Calculated properties

Compound & Space group & Case & measured & Functional & Remark & Surface energy σ [J/m²] \\
\hline
NbVSi & Pnma & (001) surface, 7.9 Å film & - & PET-OMat-S (machine-learned potential) & - & 2.7 \\
LaYAl$_2$ (110) surface & P4/mmm & 20.6 Å film & - & PET-MAD-S 1.6 (machine-learned potential) & - & 1.0 \\
BaCuAs & I41md & (100) surface, 11.0 Å film & - & rev-vdW-DF2 & doubtful: it includes the strain energy of another functional's geometry & 1.0 \\
Rb2LiAlF6 & P-3m1 & (11-20) surface, 5.9 Å film & - & HSE06 & - & 0.2 \\
TiBi$_4$ (001) surface & C2/c & 4.5 Å film & - & PBEsol & - & 0.6 \\
Y$_5$Bi$_4$S (001) surface & I4/m & 6.1 Å film & - & HSE06 & doubtful: it includes the strain energy of another functional's geometry & 0.5 \\
Ta$_2$WMo$_6$ (110) surface & C2/m & 8.4 Å film & - & PET-OMAD-S (machine-learned potential) & - & 3.3 \\
TaPt (110) surface & P4/nmm & 11.8 Å film & - & SCAN+rVV10 & doubtful: it includes the strain energy of another functional's geometry & 2.4 \\
stishovite (SiO$_2$) & - & (100)-oriented surface, 8.4 Å film & SiO2 (amorphous): mean surface energy 0.259 J/m² (296 K, heat of solution) & r²SCAN+D3(BJ) & - & 1.6 \\
MgPd3Au3 & P63/m & (10-11) surface, 7.6 Å film & - & HSE06 & doubtful: it includes the strain energy of another functional's geometry & 1.3 \\
CoAu$_8$ (100) surface & I4/mmm & 13.0 Å film & - & EAM (force field) & not the ground state & 1.2 \\
GaAl$_4$P$_4$As (010) surface & Cm & 7.8 Å film & - & HSEsol & doubtful: it includes the strain energy of another functional's geometry & 1.0 \\